r²SCAN predicts that In₅Al₂P₇ (R3m) has a softest optical mode frequency at q = 0 (negative if unstable) of 33.97 cm-1, a lattice thermal conductivity (κxx + κyy + κzz)/3 at 300 K of 29.88 W m-1 K-1, a basal-plane (⊥ c) lattice thermal conductivity at T = 300 K of 33.61 W m-1 K-1, a c-axis component of the lattice thermal conductivity tensor at 300 K of 22.42 W m-1 K-1 and a directionally averaged lattice thermal conductivity at 300 K without isotope scattering of 29.99 W m-1 K-1.

PET-MAD-S 1.6 (machine-learned potential) predicts that AuTe2S (Cm) has a softest optical mode frequency at q = 0 (negative if unstable) of 43.15 cm-1.

GGA-PBEsol predicts that Zr₂Fe₂Al (Immm) (under uniaxial strain of -1.5% in the [100] direction) has a softest optical mode frequency at q = 0 (negative if unstable) of 138.4 cm-1.

GGA-PBEsol predicts that In2GeSTe2 (P3m1) has a softest optical mode frequency at q = 0 (negative if unstable) of 58.28 cm-1.

LDA gives L12 TaRh3 (Pm-3m) a softest optical mode frequency at q = 0 (negative if unstable) of 134.4 cm-1.

GGA-PBEsol gives Na₄H₂O₂BrCl (Pm) (under uniaxial strain of -1% in the [010] direction) a softest optical mode frequency at q = 0 (negative if unstable) of 63.71 cm-1.

GGA-PBEsol predicts that RbAu₂PSe₄ (I222) (at 1.5 GPa) has a softest optical mode frequency at q = 0 (negative if unstable) of 10.64 cm-1.

r²SCAN gives Ti₃Pt₃Ge₂Si (P3m1) a softest optical mode frequency at q = 0 (negative if unstable) of 73.33 cm-1, a lattice thermal conductivity (κxx + κyy + κzz)/3 at 300 K of 20.96 W m-1 K-1, a basal-plane (⊥ c) lattice thermal conductivity at T = 300 K of 21.36 W m-1 K-1, a c-axis component of the lattice thermal conductivity tensor at 300 K of 20.14 W m-1 K-1 and a directionally averaged lattice thermal conductivity at 300 K without isotope scattering of 21.38 W m-1 K-1.

HSE06 predicts that BaMgInSn₂ (I4̄m2) has a softest optical mode frequency at q = 0 (negative if unstable) of 42.04 cm-1.

r²SCAN+D3(BJ) gives IF₃ (Cmc2₁) (at 1 GPa) a softest optical mode frequency at q = 0 (negative if unstable) of 48.60 cm-1.

LDA gives In3Ga (Pm-3m) (on the lattice of Mg3Ga) a softest optical mode frequency at q = 0 (negative if unstable) of 72.53 cm-1.

r²SCAN predicts that Ca₂LaTaO₆ (C2/m) has a softest optical mode frequency at q = 0 (negative if unstable) of -37.41 cm-1, a mean high-frequency relative permittivity of 4.116 and a mean long-wavelength refractive index of 2.029.

HSE06 predicts that BaMgAuAg (R3m) has a softest optical mode frequency at q = 0 (negative if unstable) of 60.35 cm-1.

r²SCAN predicts that NbCo₅ (F4̄3m) (at 6 GPa) has a softest optical mode frequency at q = 0 (negative if unstable) of 80.86 cm-1.

GGA-PBEsol predicts that wurtzite InSb (-4.5% (0001) biaxial strain, out-of-plane dimension fixed) has a softest optical mode frequency at q = 0 (negative if unstable) of 17.88 cm-1.

PET-OMat-S (machine-learned potential) predicts that Ga₄Al₂N₄SbP (Cm) has a softest optical mode frequency at q = 0 (negative if unstable) of 39.51 cm-1.